DFT results

At the DFT-r2SCAN level, monoclinic Ba5SrPd4 (space group #12) shows a number of 5p electrons per barium atom in filled states of 6.0, an occupied Ba 5p band center relative to the Fermi level of -14.19 eV, a number of 4d electrons per palladium atom in filled states of 9.7 and an occupied Pd 4d band center relative to the Fermi level of -2.74 eV.

According to DFT-r2SCAN, tetragonal Ti5Mn4Al (space group #123) has a number of 3d electrons per titanium atom in filled states of 3.0, an occupied Ti 3d band center relative to the Fermi level of -1.76 eV, a number of 3d electrons per manganese atom in filled states of 5.9, an occupied Mn 3d band center relative to the Fermi level of -1.73 eV, a number of 3p electrons per aluminum atom in filled states of 2.5 and an occupied Al 3p band center relative to the Fermi level of -2.86 eV.

According to DFT-r2SCAN, orthorhombic Cu2ZrGe (space group #63) has a number of 3d electrons per copper atom in filled states of 9.7, an occupied Cu 3d band center relative to the Fermi level of -3.65 eV, a number of 4d electrons per zirconium atom in filled states of 3.2, an occupied Zr 4d band center relative to the Fermi level of -2.61 eV, a number of 4s electrons per germanium atom in filled states of 1.4 and an occupied Ge 4s band center relative to the Fermi level of -9.60 eV.

According to r2SCAN+U, trigonal NiTiAsO6 (space group #163) has a number of 4p electrons per arsenic atom in filled states of 1.1, a barycentre of the filled part of the As 4p band referenced to the valence band edge Ev of -5.76 eV, a number of 2p electrons per oxygen atom in filled states of 4.9 and a barycentre of the filled part of the O 2p band referenced to the valence band edge Ev of -2.96 eV.

At the DFT-r2SCAN level, LaZnIn2 (space group Cmcm) shows a number of 5d electrons per lanthanum atom in filled states of 2.4, an occupied La 5d band center relative to the Fermi level of -2.16 eV, a number of 4f electrons per lanthanum atom in filled states of 0.1, an occupied La 4f band center relative to the Fermi level of -1.46 eV, a number of 3d electrons per zinc atom in filled states of 9.9 and an occupied Zn 3d band center relative to the Fermi level of -7.62 eV.

At the DFT-r2SCAN level, orthorhombic Ca2AgO2(AsO4) (space group #36) shows a number of 4d electrons per silver atom in filled states of 9.0, a barycentre of the filled part of the Ag 4d band referenced to the valence band edge Ev of -4.06 eV, a number of 4s electrons per arsenic atom in filled states of 0.5, a barycentre of the filled part of the As 4s band referenced to the valence band edge Ev of -7.72 eV, a number of 4p electrons per arsenic atom in filled states of 1.2 and a barycentre of the filled part of the As 4p band referenced to the valence band edge Ev of -4.25 eV.

At the r2SCAN+rVV10 level, PdTe2O5 (space group C2/c) shows a number of 4d electrons per palladium atom in filled states of 8.6, a barycentre of the filled part of the Pd 4d band referenced to the valence band edge Ev of -1.56 eV, a number of 5s electrons per tellurium atom in filled states of 1.4, a barycentre of the filled part of the Te 5s band referenced to the valence band edge Ev of -9.02 eV, a number of 5p electrons per tellurium atom in filled states of 1.9 and a barycentre of the filled part of the Te 5p band referenced to the valence band edge Ev of -5.30 eV.

According to r2SCAN+rVV10, monoclinic C16H21NO2 (space group #4) has a number of 2p electrons per carbon atom in filled states of 2.9, a barycentre of the filled part of the C 2p band referenced to the valence band edge Ev of -4.28 eV, a number of 1s electrons per hydrogen atom in filled states of 0.7, a barycentre of the filled part of the H 1s band referenced to the valence band edge Ev of -4.63 eV, a number of 2p electrons per oxygen atom in filled states of 4.6 and a barycentre of the filled part of the O 2p band referenced to the valence band edge Ev of -2.82 eV.